First-principles data

With HSE06, we obtain for Sr2TeF2 (#139) a volume of 22.9 Å³ per atom.